Simulation summary

wurtzite AlN alloyed with Zn and Ti at 16.7% and 16.7% of the cation sites, respectively, stress-free, one quasi-random Al32Zn8Ti8N48 cell, single domain; r2SCAN+rVV10 (remark: not checked against measurements); piezoelectric stress coefficient e33: 1.61 C m⁻²; piezoelectric stress coefficient e31: -0.54 C m⁻²; piezoelectric stress coefficient e15: -0.24 C m⁻²; effective thin-film piezoelectric coefficient e31,f: -1.21 C m⁻²
Hf in place of one Ti atom 4.2 Å below the Al-terminated γ-TiAl(110) surface, indices of the four-atom cell; rev-vdW-DF2 (remark: this method missed its lab check on pure metals); energy to replace one titanium atom with hafnium using the elemental solids as reservoirs: 0.23 eV
Si3N4, recoiling N atom, β-Si3N4 structure, on a threefold axis, bonded to 3 Si, 182-atom cell at 0 K, kicked about 3° off [-1010], 50° from pointing at a bonded neighbour, on a line that passes 1.3 Å from the Si atom 1.1 Å ahead, one trajectory after a recoil of 14.3 eV; DFT-r2SCAN (remark: not checked against measurements); total formation energy of the relaxed residual defects: 6.24 eV
dissociative ionization of gas-phase SiHClBrI by electron impact to give SiClBrI⁺ + H + 2e⁻; PBE0-D3(BJ)//ωB97X-D3(BJ) (remark: not checked against measurements); thermochemical reaction threshold ΔE(0 K): 11.11 eV
gas-phase reaction MnBr(CO)5 → Mn(CO)5 + Br; CCSD(T)//PBE0-D3(BJ) (remark: a large T1 diagnostic); ΔH_diss(298 K) of the bond: 277.9 kJ/mol
zero-bias MIM junction of FE HfO2(111) (Pca2_1) with Ru(0001) on both sides, 6 cation planes thick, hcp Ru strained to fit the film, abrupt single-domain model, polarization counted from cubic fluorite; HSE06 band edges on the r2SCAN+rVV10 line-up (remark: this method missed its lab check); electron barrier Φ_e at the interface with negative bound polarization charge: 2.54 eV; electron barrier height for polarization directed toward the interface: 2.75 eV; Schottky barrier for holes Φ_Bp (P away from the contact): 3.58 eV; φ_Bp at the interface where P points from the film into the electrode: 3.37 eV
monoclinic HfO2, Y–H complex (Y_Hf–H_i), charge 0, C1 symmetry, local vibrational mode: the 2nd highest of 2, a bend or wag of H across its bond to O; PBEsol at r2SCAN's lattice; harmonic vibrational wavenumber: 880 cm-1
O_i defect in amorphous In-Ga-Zn oxide, cation ratio In:Ga:Zn = 2:3:1, at a site where it rests at charge 0 as a peroxide ion, with O bonded to In at 2.13 Å, In at 2.19 Å, and O bonded to Ga at 2.00 Å, Zn at 2.01 Å, Fermi level at the conduction band minimum, against ½O2; HISS (remark: a learned potential made the glass; not checked against measurements, and a related check on crystals missed; a single hole may be bound too weakly; one site in one model); E_f (q = -1): 0.60 eV
t-ZrO2, interstitial C; DD-RSH-CAM (remark: a further charge may be stable; a lower state may be missing; this method missed its lab check); most positive thermodynamically stable charge state: 4 e; lowest stable charge state: 0.00 e
oxidation of the In–P bond in the InP cluster model InCl2(H2O)-PH2 by H2O2 in aqueous solution, 3 further explicit waters, etchant at 1 mol/L, multistep oxidation; ωB97M-V/C-PCM//B3LYP-D4 (remark: this method missed its lab check; probably too high, as this functional overestimates saddles with a long O-O bond; includes the metal's uptake of water; the metal may hold too few waters); Gibbs energy of the third transition state relative to the separated reactants (P-O forms, In-P breaks and O-O breaks, 25 °C): 93.4 kJ/mol
perovskite-type LaScO3, (110) film at 0% biaxial strain, space group P-1, pseudocubic axes a ≤ b; PBEsol on r2SCAN+rVV10 geometries (remark: not checked against measurements); ⟨Z*_aa⟩ of La: 3.96 e; mean Born charge of lanthanum in the b direction: 4.32 e; site-averaged BEC of La along c: 4.32 e; ⟨Z*_aa⟩ of Sc: 4.04 e; mean Born charge of scandium in the b direction: 4.05 e; site-averaged BEC of Sc along c: 4.06 e
α-cristobalite SiO2(101) with 4.9 single silanols per nm², In atom (in C2H6InO3; bonded to 2 O and C, and to 2 O of the surface) of the adsorbed product of the step O-InMe2* + O3 → O-InMe(OOOMe)* (earlier: InMe3 binds at O-H and loses Me as CH4), coverage 0.61 per nm²; r2SCAN+rVV10 (remark: the product may have lower forms); shortest In–O bond length: 2.11 Å; maximum bond distance r_max(In–O): 2.48 Å; indium–carbon bond length: 2.12 Å; shortest adsorbate–surface In–O distance: 2.02 Å; d_max(In–O) to the surface: 2.40 Å; vertical position with respect to the top non-H surface atom prior to adsorption: 1.2 Å